Ca6SnSiN2 (space group Fm-3m) was studied in DFT (r2SCAN), where its electronic DOS in a window of about ±0.2 eV centered on the Fermi energy equals 0.752 states/eV per atom, its shear modulus (VRH average) equals 39.69 GPa, its Hill-averaged Young's modulus equals 97.59 GPa, its c11 equals 101.4 GPa, its c12 equals 39.43 GPa and its c44 equals 46.86 GPa.
Within DFT (PBEsol), body-centered cubic niobium (at 12 GPa) is found to have an electronic DOS in a window of about ±0.2 eV centered on the Fermi energy of 1.384 states/eV per atom, an average Fermi velocity of 6.055 10⁵ m/s and a melting temperature of 3125 K. Measurements on Nb (cubic, Im-3m) at ambient pressure find a melting point of 2468 °C.
Within DFT (LDA), β-tin silicon is found to have an electronic DOS in a window of about ±0.2 eV centered on the Fermi energy of 0.355 states/eV per atom, an average Fermi velocity of 12.50 10⁵ m/s and a ΔE vs. the cubic diamond phase of 208.3 meV atom⁻¹.
Within DFT (PBEsol), Ni4PtGe3 (space group Pm) is found to have an electronic DOS in a window of about ±0.2 eV centered on the Fermi energy of 0.498 states/eV per atom.
Within DFT (PBEsol), Ni5Zn4Ga (space group P4/m) (-3.6% uniaxial strain along [001]) is found to have an electronic DOS in a window of about ±0.2 eV centered on the Fermi energy of 0.449 states/eV per atom.
Within rSCAN, trigonal AsMnPV (space group P3m1, #156) (at 6 GPa) is found to have an electronic DOS in a window of about ±0.2 eV centered on the Fermi energy of 0.460 states/eV per atom, an average Fermi velocity of 2.928 10⁵ m/s, a spin polarization near the Fermi level of -27.21 % and a largest local spin magnetic moment μ_spin of 2.421 μ_B.
Within LAK, tetragonal Ba2NbO6Ru (space group P4/mmm, #123) is found to have an electronic DOS in a window of about ±0.2 eV centered on the Fermi energy of 0.195 states/eV per atom, a spin polarization near the Fermi level of -82.38 % and a largest local spin magnetic moment μ_spin of 0.836 μ_B.
tetragonal HfO6Pb2Ru (space group P4/mmm, #123) (at 3 GPa) was studied in DFT (PBE), where its electronic DOS in a window of about ±0.2 eV centered on the Fermi energy equals 0.319 states/eV per atom, its spin polarization near the Fermi level equals -24.99 % and its largest local spin magnetic moment μ_spin equals 0.918 μ_B.